Simulation summary

When ScPtPdZn in I-4m2 is calculated with GGA-PBEsol (remark: without LO-TO splitting), the maximum zone-center phonon frequency (no LO-TO splitting) is 263 1/cm.
We ran vdW-DF-C09 on CaF2-type NiSi2 (remark: without LO-TO splitting) and found that its maximum zone-center phonon frequency (no LO-TO splitting) is 335 1/cm.
When H2InBr5 in P1 is calculated with PET-OMat-S+D3(BJ) (machine-learned potential) (remark: without LO-TO splitting), the maximum zone-center phonon frequency (no LO-TO splitting) is 2235 1/cm.
We ran MACE-MPA-0 (machine-learned potential) on InAl4P5 in Imm2 (remark: without LO-TO splitting) and found that its maximum zone-center phonon frequency (no LO-TO splitting) is 441 1/cm.